zinc-blende cadmium telluride [No. 216], F_Te-V_Cd associate, charge +1, atom: Te with 1 Te at 2.81 Å and 2 Cd at 2.87 to 2.91 Å, 2.2 Å from the defect
functional: HSE06 ΔSCF on r2SCAN geometries
remark: such values missed their lab check, which had only other elements
Te 3d binding energy shift with respect to the pristine bulk: 0.76 eV